Simulation summary

Formula, System, Method, Mean BEC of Zn perpendicular to c [e], "Mean Z*_∥(Zn), parallel to c [e]", Mean BEC of Mg perpendicular to c [e], "Mean Z*_∥(Mg), parallel to c [e]", Mean BEC of Na perpendicular to c [e], "Mean Z*_∥(Na), parallel to c [e]"
wurtzite Zn₀.₆₇Mg₀.₃₃O in which Na replaces 8.33% of the cations and 4.17% of the O sites are left vacant for charge compensation, "stress-free, one quasi-random Zn28Mg16Na4O46 cell", r2SCAN+rVV10, 1.96, 2.04, 1.86, 1.91, 1.04, 1.06